DFT results

| Formula | Space group | Case | Theory | Remark | Result |
|---|---|---|---|---|---|
| PtAg | R-3m | on the lattice of PtCu | PBEsol | - | DOS within ~0.2 eV of EF 0.367 states/eV per atom; average vF 8.480 10⁵ m/s; Drude ħω_p (rms average over x, y and z) 7.558 eV; Drude ħω_p (ab-plane component) 8.404 eV; intraband plasma frequency ωp (E ∥ c) 5.487 eV; direction-averaged resistivity scaling figure of merit (ρ0λ) 8.233 10⁻¹⁶ Ω m² |
| AlCoRhTa | P4mm | - | r2SCAN | doubtful | λep 0.653 |